Computed values

formula; space group; method; remark; result
Cd₃SnTe₄; I-42m; PET-OMat-S (machine-learned potential); without LO-TO splitting; highest Γ-point phonon frequency 132 1/cm
BiCa₂Mg₂P₂SbSr₂; Cm; HSE06; -; theoretical band gap E_g 1.32 eV
ordered Ba₀.₅Ca₁.₅Ag; P4mm; optB86b-vdW; -; density of states N(E) averaged over approximately E_F ± 0.4 eV 0.890 states/eV per atom
In3GaP2Sb2; Cm; HSE06; -; cell volume per atom 28.6 Å³/atom